Simulation summary

DFT (PBE) run on tetragonal BrClH2Sr2 in P4mm finished: hole effective mass m_h* harmonically averaged over directions = 0.864 mₑ, highest phonon frequency at q = 0 for the cell used in the calculation = 962.1 cm⁻¹, mixing energy relative to SrHBr and SrHCl in the P4/nmm structure = 4.899 meV per atom
DFT (PBE) run on tetragonal strontium zirconium tin oxide Sr4ZrSn3O12 in P4/m (remark: doubtful) finished: hole effective mass m_h* harmonically averaged over directions = 2.190 mₑ
DFT (PBE) run on rhombohedral yttrium lutetium oxide YLuO3 in R3c (remark: doubtful) finished: hole effective mass m_h* harmonically averaged over directions = 2.295 mₑ
DFT-LDA run on rhombohedral BiGeSbSe4 in R3m (remark: doubtful: the gap is so narrow that the bands may be inverted) finished: hole effective mass m_h* harmonically averaged over directions = 0.213 mₑ
DFT (PBE) run on rhombohedral magnesium cadmium zinc sulfide Mg2CdZn2S5 in R3m finished: hole effective mass m_h* harmonically averaged over directions = 0.586 mₑ
DFT-LDA run on rhombohedral lithium bismuth oxide LiBiO3 in R-3 (remark: doubtful) finished: hole effective mass m_h* harmonically averaged over directions = 2.522 mₑ
DFT (PBEsol) run on cubic lithium strontium aluminum phosphide LiSrAl3P4 in P-43m finished: hole effective mass m_h* harmonically averaged over directions = 1.232 mₑ
DFT (PBEsol) run on rhombohedral BiLiNaO6V in R3 (remark: doubtful) finished: hole effective mass m_h* harmonically averaged over directions = 1.664 mₑ